With HSE, we obtain for GdDyCu2O2S2 in P4mm (remark: 4f levels left out) a calculated band gap of 2.7 eV.